- amorphous In-Ga-Zn oxide (In:Ga:Zn = 10:1:1), O atom (bonded to 3 In and 1 Zn at 1.96 to 2.18 Å), defect-free, quenched sample 1: LAK on r2SCAN geometries (remark: such values missed their lab check; a learned potential made the glass) oxygen-17 quadrupolar coupling C_Q 1.25 MHz